DFT results

| compound | symmetry | functional | result |
|---|---|---|---|
| InTiHf2 | I4/mmm | DFT (r2SCAN) | density of states at the Fermi level 0.66 per eV per atom |
| Mn2RbCs2Br7 | I4/mmm | r²SCAN+U+rVV10 | net magnetic moment μ 0.00 Bohr magnetons per atom |